Computed values

Calculations on O8 Sc1 Ta1 Ti1 Zr1 [I-4] with DFT-r2SCAN (remark: doubtful: it includes the strain energy of another functional's geometry) yield an energy of mixing from ScTi2TaO8 and ScZr2TaO8 in the I-4 structure of 21.57 meV/atom.